Task: estimate the r²SCAN result for Ag2 Al1 Zn1 (Imm2).
Answer: L* (CIELAB colour) 85, a* 1, b* coordinate in CIELAB colour space 0.00 and chroma in the CIE L*a*b* colour space 1

Task: estimate the r²SCAN result for hcp Y (P63/mmc).
Answer: L* (CIELAB colour) 78, a* 0.00, b* coordinate in CIELAB colour space -1 and chroma in the CIE L*a*b* colour space 1

Q: What does r²SCAN give for B1 Mn6 Si2 (P-62m)?
A: The L* (CIELAB colour) is 77, the a* is 1, the b* coordinate in CIELAB colour space is 6 and the chroma in the CIE L*a*b* colour space is 6.

Q: What does r²SCAN give for B6 Co2 Pr5 (R-3m)?
A: The L* (CIELAB colour) is 80, the a* is 0.00, the b* coordinate in CIELAB colour space is -1 and the chroma in the CIE L*a*b* colour space is 1.

Q: What does r²SCAN give for Bi2 In9 Zn1 (P4/mmm)?
A: The L* (CIELAB colour) is 94, the a* is 0.00, the b* coordinate in CIELAB colour space is 0.00 and the chroma in the CIE L*a*b* colour space is 0.00.

Q: What does r²SCAN give for ScPdCuSn (F-43m)?
A: The L* (CIELAB colour) is 79, the a* is 5, the b* coordinate in CIELAB colour space is 18 and the chroma in the CIE L*a*b* colour space is 19.

Task: estimate the r²SCAN result for HfNb2Sb (Cmcm).
Answer: L* (CIELAB colour) 77, a* 3, b* coordinate in CIELAB colour space 0.00 and chroma in the CIE L*a*b* colour space 3

Q: What does r2SCAN+rVV10 give for La4GeSe2S (Imma)?
A: The L* (CIELAB colour) is 59, the a* is 1, the b* coordinate in CIELAB colour space is 3 and the chroma in the CIE L*a*b* colour space is 3.